Simulation summary

## Ag5PdTe6 in C2/m
r2SCAN+rVV10 results
NN Pd–Te separation: 2.70 Å
NN Ag–Te separation: 2.81 Å

## SrRh₁₂Si₆ in R3̄m, No. 166
r2SCAN results
number of 4d electrons per rhodium atom in filled states: 8.4
mean energy of the filled rhodium 4d states measured from the Fermi level: -2.82 eV
number of 3p electrons per silicon atom in filled states: 2.6
mean energy of the filled silicon 3p states measured from the Fermi level: -4.43 eV

## Sr₂YbOsO₆ in P2₁/c, No. 14
r2SCAN results
conduction-band density-of-states effective mass: 8.4 m_0
electron effective density of states (Nc) at 300 K: 6.1e+20 cm^-3
energy separation to the next conduction band of the same spin: 0.62 eV
m_h: 3.7 m_0
m_dh*: 4.9 m_0
valence band effective density of states N_v at 300 K: 2.7e+20 cm^-3

## SrPdIrO6 in P-31c
r2SCAN shifted to the HSE06 gap results
static refractive index n(0): 2.59
electronic dielectric constant: 6.72
optical constant n at 589 nm: 3.07
optical birefringence (λ → ∞): 0.337
birefringence Δn at 589 nm: 0.661
lowest photon energy with direct absorption coefficient α_dir ≥ 1 μm⁻¹: 2.01 eV

## Y₃Si₅ in Fdd2, No. 43
r2SCAN results
mean Y Bader volume: 15.7 Å³
mean Si Bader volume: 22.9 Å³

## Ba₆Sc₂Al₄O₁₅ in P2/c, No. 13
HSE06 results
computed E_g (direct): 5.37 eV
computed E_gap with SO coupling: 5.38 eV

## C₁₀H₁₉NO₆ in P1, No. 1
HSE06 results
computed electronic band gap: 6.7 eV

## Au₂PbBi in Amm2, No. 38
r2SCAN results
DOS at the Fermi level: 0.42 per eV per atom

## Sc6Ge2Se3S in C2/m
r2SCAN results
average net Bader charge per Sc atom: 1.63 e
average net Bader charge per Ge atom: -1.92 e
average net Bader charge per Se atom: -1.44 e
average net Bader charge per S atom: -1.59 e

## Sr₅AuIn₄ in P4/mmm, No. 123
r2SCAN results
imaginary part of the interband dielectric function at 0.5 eV: 48
imaginary part of the interband dielectric function at 0.75 eV: 28
imaginary part of the interband dielectric function at 1 eV: 16
imaginary part of the interband dielectric function at 1.25 eV: 16
imaginary part of the interband dielectric function at 1.5 eV: 15
imaginary part of the interband dielectric function at 2 eV: 8.7

## La3PS6 in Cmc21
r2SCAN+rVV10 results
shear modulus of elasticity: 17.6 GPa
Young's modulus: 47.0 GPa
lateral contraction ratio ν: 0.34
theoretical density: 3.95 g/cm3
bulk modulus: 47.3 GPa
universal anisotropy index (5G_V/G_R + K_V/K_R − 6): 1.1

## Ca₃Ni₄Si₄ in I4̄3m, No. 217
r2SCAN results
average net Bader charge per Ca atom: 1.35 e
average net Bader charge per Ni atom: -0.68 e
average net Bader charge per Si atom: -0.33 e